Computed values

compound & space group & functional & result \\
\hline
Mg$_{2}$CuAu$_{4}$In & No. 166 & r2SCAN & absorptive part of the interband relative permittivity at 0.5 eV 88; absorptive part of the interband relative permittivity at 0.75 eV 54; absorptive part of the interband relative permittivity at 1 eV 25; absorptive part of the interband relative permittivity at 1.25 eV 19; absorptive part of the interband relative permittivity at 1.5 eV 17; absorptive part of the interband relative permittivity at 2 eV 20 \\
Na$_{2}$SbB$_{3}$O$_{8}$ & No. 14 & r2SCAN & m* of holes at 25° from the a-axis 14 m0; effective mass of holes in a direction inclined at 7° to [101] 17 m0; m$_{h}$* along b 32 m0 \\